Crystal & System & Theory & Remark & Isotropic hyperfine coupling constant A$_{iso}$ of the 14N nucleus with the most spin density, charge state +1 [MHz] \\
\hline
silicon dangling bond bonded to three N with As substituted for the silicon atom, near the interface of Si$_3$N$_4$ on the polar faces of GaN & 1.0 Å from the N-face GaN (000$\bar{1}$) interface (interface 2) into the amorphous Si$_3$N$_4$ & DFT-HSE06 & one site in one model; this method missed its lab check & 25.5 \\